Calculated properties

[HSEsol] gadolinium aluminum carbide Gd3AlC (space group Pm-3m, No. 221): mean density of states in a window of roughly ±0.2 eV centred on EF = 0.341 states/eV per atom, spin polarization near the Fermi level = -31.84 %, max. atomic spin moment ms = 7.020 Bohr magnetons
[r²SCAN] HfCuGa intermetallic (space group P-6m2, No. 187): mean density of states in a window of roughly ±0.2 eV centred on EF = 0.237 states/eV per atom, directionally averaged bare plasma frequency = 2.855 eV, free-carrier plasma energy in the ab plane = 3.184 eV, intraband plasma energy for polarisation parallel to the c axis = 2.044 eV, product of resistivity and electron mean free path, averaged over directions = 32.64 10⁻¹⁶ Ω m², bulk resistivity × MFP, basal plane = 27.05 10⁻¹⁶ Ω m²
[HSE06] ordered TiIn0.5Ga0.5 (space group P4/mmm, No. 123): mean density of states in a window of roughly ±0.2 eV centred on EF = 0.487 states/eV per atom, ⟨vF⟩ = 4.327 10⁵ m/s
[LDA] mercury bismuth iodide Hg3Bi2I2 (space group P-1, No. 2): mean density of states in a window of roughly ±0.2 eV centred on EF = 0.066 states/eV per atom
[PBEsol] barium arsenide Ba2As (space group I4/mmm, No. 139), +3% equibiaxial strain in (100): mean density of states in a window of roughly ±0.2 eV centred on EF = 0.633 states/eV per atom, elastic strain energy = 14.88 meV atom⁻¹, avg. in-plane stress (+ = tension) = 2.083 GPa
[rev-vdW-DF2] Mn2FeCo intermetallic (space group Pmm2, No. 25), 4 GPa: mean density of states in a window of roughly ±0.2 eV centred on EF = 1.141 states/eV per atom, ⟨vF⟩ = 2.792 10⁵ m/s
[HISS] tantalum cobalt germanide TaCoGe (space group P4/nmm, No. 129), [001] axis strained uniaxially by +1.5%: mean density of states in a window of roughly ±0.2 eV centred on EF = 0.275 states/eV per atom, elastic strain energy = 3.387 meV atom⁻¹, uniaxial stress (tension positive) = 5.122 GPa
[HSE06] FePt2Ni intermetallic (space group P4/mmm, No. 123), -0.5% equibiaxial strain in (001): mean density of states in a window of roughly ±0.2 eV centred on EF = 0.251 states/eV per atom, spin polarization near the Fermi level = -35.60 %, max. atomic spin moment ms = 3.744 Bohr magnetons, elastic strain energy = 0.706 meV atom⁻¹, avg. in-plane stress (+ = tension) = -1.721 GPa
[PBEsol] lanthanum zirconium carbide LaZrC (space group Pmmn, No. 59): mean density of states in a window of roughly ±0.2 eV centred on EF = 0.844 states/eV per atom, Voigt–Reuss–Hill shear modulus = 30.05 GPa, Young's modulus (Voigt–Reuss–Hill average) = 75.11 GPa, product of resistivity and electron mean free path, averaged over directions = 16.66 10⁻¹⁶ Ω m², Voigt-Reuss-Hill Poisson ratio ν_VRH = 0.250, longitudinal wave speed cL in a polycrystal = 3.796 km s⁻¹
[r²SCAN+D3(BJ)] AgGeSeS2 (space group C2/m, No. 12): mean density of states in a window of roughly ±0.2 eV centred on EF = 0.595 states/eV per atom
[r²SCAN] lanthanum aluminum sulfide La2Al2S (space group R-3m, No. 166): mean density of states in a window of roughly ±0.2 eV centred on EF = 0.384 states/eV per atom, directionally averaged bare plasma frequency = 2.665 eV, free-carrier plasma energy in the ab plane = 2.639 eV, intraband plasma energy for polarisation parallel to the c axis = 2.715 eV, product of resistivity and electron mean free path, averaged over directions = 31.09 10⁻¹⁶ Ω m², bulk resistivity × MFP, basal plane = 31.66 10⁻¹⁶ Ω m²
[PBEsol] Ni5SiAs (space group P4/mmm, No. 123): mean density of states in a window of roughly ±0.2 eV centred on EF = 0.558 states/eV per atom
[r²SCAN] Ti4ZnC2Sb (space group P-6m2, No. 187), using the Ti4AuC2Sb cell parameters: mean density of states in a window of roughly ±0.2 eV centred on EF = 0.486 states/eV per atom
[vdW-DF3-opt2] TiMo2Si2C5 (space group P3m1, No. 156): mean density of states in a window of roughly ±0.2 eV centred on EF = 0.367 states/eV per atom
[rSCAN] rock-salt BP: mean density of states in a window of roughly ±0.2 eV centred on EF = 0.353 states/eV per atom, ⟨vF⟩ = 11.67 10⁵ m/s
[PBEsol+SOC] praseodymium rhodium silicide PrRhSi (space group P4/nmm, No. 129): mean density of states in a window of roughly ±0.2 eV centred on EF = 2.129 states/eV per atom, max. atomic spin moment ms = 1.939 Bohr magnetons, largest single-atom μ_orb (magnitude) = 1.497 Bohr magnetons
[r²SCAN] CsKPF6 (space group P3m1) (remark: doubtful: it relaxed to a cell whose proportions differ from the given one's by over 8%): mean density of states in a window of roughly ±0.2 eV centred on EF = 0.441 states/eV per atom
[LDA] titanium niobium aluminum nitride TiNbAlN (space group P-6m2, No. 187): mean density of states in a window of roughly ±0.2 eV centred on EF = 0.458 states/eV per atom
[AM05] Cu2Sn3 (space group P-3m1): mean density of states in a window of roughly ±0.2 eV centred on EF = 0.393 states/eV per atom
[revTPSS] Mg4PdIn (space group I422): mean density of states in a window of roughly ±0.2 eV centred on EF = 0.331 states/eV per atom
[PBEsol+SOC] titanium nickel silicide TiNi2Si2 (space group I4/mmm, No. 139), 10 GPa: mean density of states in a window of roughly ±0.2 eV centred on EF = 0.734 states/eV per atom
[r²SCAN+rVV10] Rb2In2PbSn intermetallic (space group P4mm, No. 99), [001], [110] shear strain component = +3.6% (remark: doubtful): mean density of states in a window of roughly ±0.2 eV centred on EF = 0.177 states/eV per atom
[PBEsol] silver antimonide Ag2Sb (space group Fm-3m, No. 225): mean density of states in a window of roughly ±0.2 eV centred on EF = 0.372 states/eV per atom, ⟨vF⟩ = 9.321 10⁵ m/s
[LDA] SrPd2In intermetallic (space group R-3m, No. 166): mean density of states in a window of roughly ±0.2 eV centred on EF = 0.479 states/eV per atom, ⟨vF⟩ = 6.806 10⁵ m/s
[MS1] Ag5Al3 intermetallic (space group Cmmm, No. 65): mean density of states in a window of roughly ±0.2 eV centred on EF = 0.204 states/eV per atom
[TM] Zr2VZn intermetallic (space group P4/mmm, No. 123): mean density of states in a window of roughly ±0.2 eV centred on EF = 1.423 states/eV per atom, ⟨vF⟩ = 2.620 10⁵ m/s
[LDA] barium strontium ruthenium oxide Ba2SrRuO6 (space group I4/m, No. 87) (remark: not the ground state): mean density of states in a window of roughly ±0.2 eV centred on EF = 0.599 states/eV per atom, spin polarization near the Fermi level = 70.11 %, max. atomic spin moment ms = 1.050 Bohr magnetons
[optB88-vdW] Cd2Al intermetallic (space group P-62m, No. 189), using the Ag2Al cell parameters (remark: doubtful): mean density of states in a window of roughly ±0.2 eV centred on EF = 0.434 states/eV per atom
[r²SCAN+rVV10] TiWPtCu (space group Pmmm): mean density of states in a window of roughly ±0.2 eV centred on EF = 0.688 states/eV per atom, ⟨vF⟩ = 4.372 10⁵ m/s
[optB88-vdW] barium copper phosphide BaCuP (space group P6_3/mmc, No. 194): mean density of states in a window of roughly ±0.2 eV centred on EF = 0.112 states/eV per atom
[r²SCAN] gamma-MoC (space group P-6m2, No. 187), -1% equibiaxial strain in (0001): mean density of states in a window of roughly ±0.2 eV centred on EF = 0.190 states/eV per atom, ⟨vF⟩ = 5.927 10⁵ m/s, elastic strain energy = 5.157 meV atom⁻¹, avg. in-plane stress (+ = tension) = -8.302 GPa
[HSE12s] Hf2CuSn intermetallic (space group P4/mmm, No. 123): mean density of states in a window of roughly ±0.2 eV centred on EF = 0.663 states/eV per atom, ⟨vF⟩ = 4.039 10⁵ m/s, Voigt–Reuss–Hill shear modulus = 47.88 GPa, Young's modulus (Voigt–Reuss–Hill average) = 126.1 GPa, elastic modulus C11 = 159.4 GPa, elastic modulus C12 = 83.05 GPa